First-principles data

Compound	Symmetry	Theory	Elastic constant C44 [GPa]	Elastic constant C55 [GPa]	Elastic constant C66 [GPa]	Elastic constant C15 [GPa]	Elastic constant C25 [GPa]	Elastic constant C35 [GPa]
La4SiTeSe2	P2/m	r2SCAN+rVV10	54.6	53.3	39.0	-22.7	22.5	1.4
Na2Ti3O7-type Li2Ti3O7	-	DFT (r2SCAN)	75.1	65.2	46.7	-8.3	-4.3	-27.5